Computed values

compound & functional & remark & result \\
\hline
a vacancy of B beside O on N's site in free-standing monolayer h-BN & HSE06 hybrid DFT & not checked against measurements & formation energy when neutral (from O2 gas, α-B and N2 gas) 5.64 eV \\
Al-for-Sn substitution in suspended single-layer SnSe with puckered (phosphorene-like) structure & rev-vdW-DF2 & not checked against measurements & formation energy when neutral (from fcc Al and α-Sn) 0.07 eV \\
CH at the S site of a free-standing CdI2-type (1T) PtS$_{2}$ monolayer & rev-vdW-DF2 & a lower bound, as the guest's own compounds aren't counted; not checked against measurements & formation energy when neutral (Pt-rich, with C from graphite and H from H2 gas) 2.37 eV; formation energy when neutral (S-rich, with C from graphite and H from H2 gas) 2.87 eV \\
Y_Mo–H_ad defect pair in a free-standing trigonal-prismatic (2H) MoS$_{2}$ monolayer & rev-vdW-DF2 & the same atoms are lower as another defect; a lower bound, as the guest's own compounds aren't counted; not checked against measurements & formation energy when neutral (Mo-rich, with Y from hcp Y and H from H2 gas) 1.21 eV; formation energy when neutral (S-rich, with Y from hcp Y and H from H2 gas) -1.46 eV \\
substitutional Pt on the Se site in freestanding InSe monolayer & r²SCAN+rVV10 & not checked against measurements & formation energy when neutral (from fcc Pt and solid Se) 2.44 eV \\
an adatom of Ti on free-standing monolayer WS2 (2H) under 2% biaxial tension & rev-vdW-DF2 & not checked against measurements & formation energy when neutral (from hcp Ti) 2.14 eV \\
Sb_S in free-standing monolayer 1T-ZrS$_{2}$ & HSE06 hybrid DFT & a lower bound, as the guest's own compounds aren't counted; not checked against measurements & formation energy when neutral (Zr-rich, with Sb from solid Sb) 0.72 eV; formation energy when neutral (S-rich, with Sb from solid Sb) 3.37 eV \\
substitutional F on the Te site in freestanding GaTe monolayer & HSE06 hybrid DFT & a lower bound, as the guest's own compounds aren't counted; not checked against measurements & formation energy when neutral (Ga-rich, with F from F2 gas) -2.03 eV; formation energy when neutral (Te-rich, with F from F2 gas) -1.09 eV \\
Co on W's site beside O on Se's site in free-standing monolayer 2H-WSe2 & HSE06 hybrid DFT & a hybrid suits the metal reservoir poorly; not checked against measurements & formation energy when neutral (from hcp Co, O2 gas, bcc W and solid Se) 1.68 eV \\
Se-for-S substitution in suspended single-layer GeS with puckered (phosphorene-like) structure & rev-vdW-DF2 & not checked against measurements & formation energy when neutral (from solid Se and α-S) 0.21 eV \\